DFT results

CdPbSe₂ in P-4m2, tetragonal; DFT (PBEsol); E_form: -0.38 eV atom⁻¹
Be₃HgS₄ in P-43m, cubic; DFT (PBEsol); E_form: -0.77 eV atom⁻¹
YScIn₂N₄ in I-4m2, tetragonal; MACE-MPA-0 (machine-learned potential); E_form: -0.75 eV atom⁻¹
In₃P₂As in P3m1, trigonal; DFT (PBE); E_form: -0.25 eV atom⁻¹